Simulation summary

Formula	System	Functional	E_mix (reference: In2TeSe and Al2TeSe sheets of the same type) [meV/atom]
AlInTeSe	sheet	GGA-PBEsol	-7.003
Al4In2Te3Se3	freestanding sheet	r²SCAN	1.635